S1 Se1 W1 (P-3m1, #164), ε = +2% along [11-20], all other strain components zero | GFN1-xTB (tight binding) (remark: doubtful) | electron effective mass 0.79 mₑ
CuSe (Cmcm) | r2SCAN+D3(BJ) | ρ_calc 6.152 g/cm^3 | average distance from each atom to its closest neighbor 2.343 Å | a-axis lattice constant 3.889 Å | lattice parameter b 6.993 Å | cell parameter along the c axis 16.98 Å | shortest distance between copper and a neighbouring atom 2.272 Å; vs observed: CuSe (klockmannite, P63/mmc): density = 5.99 g/cm³ (natural mineral)